| Formula | Symmetry | Method | Noncollinear (NCL) energy gain ΔE vs. the lowest collinear (CL) state [meV per magnetic atom] | non-collinear energy gain ΔE at fixed cell and atomic positions [meV per magnetic atom] | Energy gain of noncoplanar order over the lowest coplanar or collinear state [meV per magnetic atom] | E(trial's own order) − E(lowest order found, collinear or not) [meV per magnetic atom] | net magnetic moment per magnetic atom with unconstrained spin directions [Bohr magnetons] | net magnetization μ₀M with unconstrained spin directions [T] |
|---|---|---|---|---|---|---|---|---|
| LuMn₄Al₈ | I4/mmm, tetragonal | DFT-r2SCAN | 0.0 | 0.0 | 0.0 | 0.0 | 0.00 | 0.00 |